C12H26Br2CaN6O8 [P-1] was studied in r²SCAN+rVV10, where its energy above hull (E<sub>hull</sub>) equals 115 meV per atom, its atomization energy per atom equals 4.44 eV per atom and its volumetric mass density equals 1.81 g/cm^3.